DFT results

harmonic transition-state theory on rev-vdW-DF2 gives the reaction Ru(EtCp)2* → Ru(cyclo[C(CH2CH3)CCHCHCH])(EtCp)* + H* on Ru(10-15) precovered with 11.8 H per nm² (surface cell area 1.69 nm²) (remark: this method missed its lab check on clean surfaces' barriers; an adsorbate's ring lies on the surface, and has nearly left its metal; an adsorbed state may be short-lived; may be too fast, as any rise to the separated fragments isn't counted) a log10 of the forward rate constant in s⁻¹ at 200 °C of 4.4, a log10 of the forward rate constant in s⁻¹ at 300 °C of 6.0 and a log10 of the forward rate constant in s⁻¹ at 400 °C of 7.1.

harmonic transition-state theory on r2SCAN+rVV10//rev-vdW-DF2 predicts that the reaction Si2Cl6* → SiCl2SiCl3* + Cl* on Si-terminated tetragonal MoSi2(112) precovered with 3.0 (Cp) per nm² (1.65 nm² cell) (remark: the same calculation in rev-vdW-DF2 missed its lab check on clean surfaces' barriers; the layer rearranges into a higher form than its reference, and a lower one may exist; the search may have missed a lower arrangement of the layer; may be too fast, as any rise to the separated fragments isn't counted) has a log10 of the forward rate constant in s⁻¹ at 200 °C of 1.2, a log10 of the forward rate constant in s⁻¹ at 300 °C of 3.3, a log10 of the forward rate constant in s⁻¹ at 400 °C of 4.8 and a log₁₀ of the reaction probability per gas-surface collision at 300 °C, without blocking by the layer of -8.5.

harmonic transition-state theory on optB88-vdW//rev-vdW-DF2 predicts that the elementary step Ir(CH$_{2}$CH)* + * → Ir* + CH$_{2}$CH* on Ir(100) (remark: the same calculation in rev-vdW-DF2 missed its lab check on barriers) has a log10 of the forward rate constant in s⁻¹ at 200 °C of 8.2, a log10 of the forward rate constant in s⁻¹ at 300 °C of 9.0, a log10 of the forward rate constant in s⁻¹ at 400 °C of 9.6 and a log10 of the reverse rate constant in s⁻¹ at 300 °C, per site at unit coverages of 7.0.

harmonic transition-state theory on optB88-vdW//rev-vdW-DF2 predicts that the elementary step CH$_{3}$OH* + Cl* ⟶ CH$_{3}$O* + HCl* on Cl-precovered Rh(211) at 5.6 Cl per nm² (surface cell area 1.07 nm²) (remark: the same calculation in rev-vdW-DF2 missed its lab check on clean surfaces' barriers) has a log₁₀(k$_{1}$/s⁻¹), forward step, per site with θ = 1 for each adsorbed reactant, T = 200 °C of 3.1, a log₁₀(k$_{1}$/s⁻¹), forward step, per site with θ = 1 for each adsorbed reactant, T = 300 °C of 4.8, a log₁₀(k$_{1}$/s⁻¹), forward step, per site with θ = 1 for each adsorbed reactant, T = 400 °C of 5.9 and a log10 of the reverse rate constant in s⁻¹ at 300 °C, per site at unit coverages of 11.4.